We ran r2SCAN+U on monoclinic Pr2NiZrO6 (space group P21/c, No. 14) (remark: 4f moments left out) and found that its magnetic moment is 0.0 μB per atom.
We ran Eliashberg theory (on r2SCAN's linear response, with PBEsol's spin-orbit correction) on cubic WSi (space group P213, No. 198) (spin-orbit: if heavy) and found that its T_c from the isotropic Eliashberg equations using r2SCAN with any SOC correction applied is 9.2 K, its superconducting transition temperature from anisotropic Eliashberg theory in r2SCAN, including any correction for spin-orbit coupling is 9.1 K, its electron-phonon coupling constant λ is 1.01, its ω_ln is 13.6 meV, its electronic heat capacity coefficient calculated with r2SCAN, after any correction for spin-orbit interaction is 5.01 mJ/(mol K²) and its clean-limit London penetration depth (r2SCAN, with any spin-orbit correction) is 75 nm.
When orthorhombic Y3GaO6 (space group Cmc21, No. 36) is calculated with r²SCAN, the clamped-ion permittivity ε_∞ computed with the r2SCAN functional is 3.84.
When YCuSi2 (space group C2/m) (spin-orbit: if heavy) is calculated with r²SCAN, the r2SCAN logarithmically averaged phonon energy ħω_log, with the spin-orbit coupling correction if any is 13.9 meV and the electron–phonon coupling constant times mean square phonon energy is 133.5 meV².